Computed values

MACE-MPA-0+D3(BJ) (machine-learned potential) run on MoSTe [Cm], nanosheet, 1L finished: formation energy per atom = -0.48 eV atom⁻¹